Computed values

* Bi5Ir3Mo12O48 (R3): DFT-r2SCAN volumetric mass density 4.32 g/cm³, formation energy with respect to competing phases 51 meV/atom, cohesive energy 5.27 eV atom⁻¹